Simulation summary

HSE06 ΔSCF on r2SCAN+rVV10 geometries gives a Si atom (in Cl3Si2; bonded to Si, and to 3 O of the surface) of the adsorbed product of the step O-H* + (O)2Si(SiCl3)Cl* → (O)3Si(SiCl3)* + HCl (earlier: Si2Cl6 binds at O-H and loses Cl as HCl, then the grafted group loses Cl as HCl to another O-H; SiCl3 = trichlorosilyl) on amorphous SiO2 bearing 4.1 OH groups per square nanometer (adsorption density 0.69 nm⁻²) (remark: its lab check passed, but had no case like this; one small patch, and a learned potential made the glass; the surface is metastable, as it has a lower form; the product may have lower forms) an E_B(Si 2p3/2) (adsorbate-free surface E_vac = 0, calibrated to one experimental line) of 108.87 eV and a Si 2p3/2 binding energy shift relative to the substrate peak of -0.04 eV. r2SCAN+rVV10 predicts that a rutile-based superlattice of TiO2 and HfO2 layered parallel to the (001) plane (alternating blocks of 2 and 2 cation planes, no applied stress, I-4, directions indexed on the ideal rutile cell, taking a ≤ b) (remark: this method missed its lab check; functionals give different space groups; undoped rutile TiO2 comes out much too soft) has a frequency of the a-polarised soft phonon of 85 cm-1, a wavenumber of the soft transverse optical phonon polarised along b of 85 cm-1, a frequency of the c-polarised soft phonon of 236 cm-1, a soft-mode fraction of the ionic dielectric constant along a of 0.30, a relative contribution of the soft mode to the lattice dielectric constant along b of 0.30 and a relative weight of the soft mode in the phonon part of the permittivity (E ∥ c) of 0.89. BEEF-vdW on rev-vdW-DF2 geometries gives an ordered monolayer of the thiol C11H24OS (R-SH → RS* + ½ H2, R = 11-hydroxyundecyl) on bare Ru(0001) substrate (remark: not checked against measurements; a small difference, which magnifies errors) an incremental reaction energy per added molecule (3.97 → 4.54 nm⁻², negative if exothermic) of -2.4 eV and an incremental reaction energy per added molecule (4.54 → 5.29 nm⁻², negative if exothermic) of -3.3 eV. r2SCAN predicts that S substituting for Ru at the metastable form of the coincidence interface of RuAl(110) with O-terminated α-quartz SiO2(0001) (substituting for Ru 0.5 Å from the interface plane, one solute atom per 1.26 nm², matched at 10:6 surface cells, rotated by 0°, SiO2 strained by 1.1% and -1%) (remark: not checked against measurements; an idealized interface, with no sites tried inside the SiO2; the partner has distorted; the clean interface may be only metastable; a lower, rearranged form isn't counted; the host has moments that may be an artifact; the interface was relaxed in a higher electronic state) has an energy change on moving the solute from a substitutional site in bulk RuAl to the segregation site of -3.03 eV. r2SCAN gives a Zn atom (bonded to 4 O; 3.00 Å from the defect) at an O vacancy holding one H (charge -1; as H on metal; the missing O was bonded to 3 In; nearest metals In at 1.6 Å, In at 1.9 Å, In at 2.1 Å, Zn at 3.0 Å and Zn at 3.3 Å) in a-InGaZnO4 (low density, 4.75 g/cc) (remark: not checked against measurements; a learned potential made the glass; it may ionize in a larger cell; metals trap two of the electrons, and in HSE06 such forms are almost never as stable as charge +1; without the cell's charged background, about 0.2 eV higher per unit of positive charge; with the core hole its sign may differ) an initial-state Zn 1s core-level binding energy shift relative to the Zn average in the defect-free film of -0.01 eV and an initial-state ΔBE(Zn 1s) vs. the same atom without the defect of -0.15 eV. r2SCAN predicts that a Zn atom (bonded to 4 O; to 5 O without the defect; 2.04 Å from the defect) at an O vacancy (charge 0; the missing O was bonded to 1 Ga and 3 Zn; nearest metals Ga at 1.4 Å, Zn at 1.7 Å, Zn at 2.0 Å, Zn at 2.2 Å and In at 2.9 Å) in amorphous mixed oxide of indium, gallium and zinc in the atomic proportions 1:1:2 (remark: not checked against measurements; a learned potential made the glass; with the core hole its sign may differ) has an initial-state Zn 1s core-level binding energy shift relative to the Zn average in the defect-free film of 0.42 eV and an initial-state ΔBE(Zn 1s) vs. the same atom without the defect of 0.70 eV. rev-vdW-DF2//r2SCAN+rVV10 predicts that HfI4 bound to hydroxylated α-Al2O3(0001), areal density of bridging OH 15.3/nm² (coverage 0.73 × 10¹⁴ cm⁻², molecular state) (remark: not checked against measurements) has an E_ads (negative for stable adsorption) of -2.52 eV. HSE06 on r2SCAN+rVV10 geometries predicts that polar orthorhombic (Pca21) HfO2 with Lu on 6.25% of the cation sites and compensating vacancies on 1.56% of the O sites (stress-free, one quasi-random Hf30Lu2O63 cell, uniform polarization reversal through the tetragonal structure) (remark: not checked against measurements; the tetragonal structure is distorted) has a transition-state energy for polarization switching, relative to the initial polar state of 60.7 meV per formula unit.